gaseous CdH2, name: cadmium dihydride by ωB97X-D3(BJ) -> central atom–ligand distance d(Cd–H) 1.677 Å, θ(H–Cd–H) 180 °